DFT results

Formula & Space group & System & Theory & Remark & Result \\
\hline
CrMn$_{2}$Ni & #123 & - & GGA-PBEsol & doubtful & density of states within about 0.2 eV of the Fermi level 0.902 states/eV per atom; mean Fermi velocity 2.076 10⁵ m/s; spin polarisation near the Fermi level -50.37 %; shear modulus (Hill average) 79.18 GPa; Young's modulus (Hill average) 206.6 GPa; elastic constant C11 227.6 GPa \\
Zr$_{3}$Cu$_{4}$Ge$_{2}$ & #189 & - & HISS & - & density of states within about 0.2 eV of the Fermi level 0.287 states/eV per atom \\
Heusler YAu2In & Fm-3m & - & SCAN & - & density of states within about 0.2 eV of the Fermi level 0.397 states/eV per atom \\
HfTiSe$_{2}$Te$_{2}$ & #156 & +2% biaxial (0001) strain at constant perpendicular cell length & LDA & - & density of states within about 0.2 eV of the Fermi level 0.360 states/eV per atom; energy relative to the unstrained cell 7.026 meV/atom; mean in-plane stress, positive in tension 2.265 GPa \\
HfTaGe & #69 & - & LDA & - & density of states within about 0.2 eV of the Fermi level 0.518 states/eV per atom \\
WZrS$_{2}$Se$_{2}$ & #156 & +1.6% equibiaxial strain in (0001) & optB88-vdW & - & density of states within about 0.2 eV of the Fermi level 0.341 states/eV per atom; energy relative to the unstrained cell 7.020 meV/atom; mean in-plane stress, positive in tension 3.077 GPa \\
V$_{4}$LiCuC$_{2}$ & #187 & - & SOGGA11 & - & density of states within about 0.2 eV of the Fermi level 0.856 states/eV per atom \\
Ni2In-type Mg2Sn & P63/mmc & - & r²SCAN & - & density of states within about 0.2 eV of the Fermi level 0.381 states/eV per atom; Drude plasma energy (mean over directions) 7.827 eV; Drude plasma energy (in the basal plane) 8.188 eV; Drude plasma energy (along c) 7.048 eV; resistivity times mean free path, ρλ (mean over directions) 10.48 10⁻¹⁶ Ω m²; resistivity times mean free path, ρλ (in the basal plane) 9.892 10⁻¹⁶ Ω m² \\